With HSE06, we obtain for a neutral lead-on-tin antisite defect (PbSn) in a sheet of SnPbSe2 (36-atom supercell) (remark: doubtful) a VBM depth below vacuum of 6.06 eV. With PBEsol, we obtain for a carbon-on-nitrogen substitution (CN) (next to 1 In, 3 Sc and 2 Y) in orthorhombic In3Sc3Y2N8 (Cmm2, No. 35) (sublattice concentration 1/16) a cell spin magnetic moment of 1 μB and a maximum site-projected spin moment of 0.420 μB. Calculations on a neutral vacant gold site (VAu) (next to 12 Au, 1 Cu and 1 Sr) in triclinic CuAu11Sr (P-1, No. 2) (26-atom supercell) with r2SCAN (remark: doubtful) yield an electronic DOS in a window of about ±0.4 eV centered on the Fermi energy of 0.237 states/eV per atom. Calculations on a trigonal Ta2CN(11-20) slab (P3m1, No. 156) (d_slab = 8.1 Å) with PBEsol yield an electronic DOS in a window of about ±0.2 eV centered on the Fermi energy of 0.447 states/eV per atom. Calculations on SrTeO4 (P2/c) with HISS+SOC yield an electron effective mass of 0.55 mₑ. With PBEsol, we obtain for a zirconium-on-titanium substitution (ZrTi) in tetragonal SnZnTi2 (I4/mmm, No. 139) (sublattice concentration 1/18) an electronic DOS in a window of about ±0.4 eV centered on the Fermi energy of 0.784 states/eV per atom. With r2SCAN, we obtain for HfTaSb2 (P21) a bulk modulus B0 of 136 GPa. With HSE12, we obtain for neutral hydrogen at an interstitial site (H_i) in trigonal IrLa2 (P-3m1, No. 164) (27-atom supercell) an electronic DOS in a window of about ±0.4 eV centered on the Fermi energy of 0.560 states/eV per atom. With PET-MAD-S 1.6 (machine-learned potential), we obtain for a tetragonal RhNb8(110) slab (I4/mmm, No. 139) (d_slab = 6.8 Å) a γ_surf of 2.59 J/m^2. With HISS, we obtain for Hf substituting for Zr in Zr2MoGe2 (P4/mbm) (1 in 12) an electronic DOS in a window of about ±0.4 eV centered on the Fermi energy of 0.239 states/eV per atom. With GAM, we obtain for a gold-on-platinum substitution (AuPt) in tetragonal PtBaN (P42/mmc, No. 131) (sublattice concentration 1/8) an electronic DOS in a window of about ±0.4 eV centered on the Fermi energy of 0.393 states/eV per atom. Calculations on cubic Sn2Sc6O (Fm-3m, No. 225) with PBEsol yield a bulk modulus B0 of 88 GPa. With LDA, we obtain for a neutral vacant nickel site (VNi) in cubic Co2NiS4 (Fd-3m, No. 227) (vs. pure elements, 28 atoms/cell) (remark: doubtful: it includes the strain energy of another functional's geometry) a formation energy of 1.87 eV. With PBEsol, we obtain for a monoclinic MoTa3As3P(010) slab (Cm, No. 8) (d_slab = 5.0 Å) a work function Φ of 4.46 eV. With HSE12s, we obtain for an atomically thin sheet of orthorhombic At (Cmce, No. 64) (thickness of 2 layers) a conduction band minimum below the vacuum level of 4.80 eV. With r²SCAN+SOC, we obtain for Pb substituting for Sn in WSnS2Se2 (P-6m2) (1 in 4) an electronic DOS in a window of about ±0.4 eV centered on the Fermi energy of 0.329 states/eV per atom.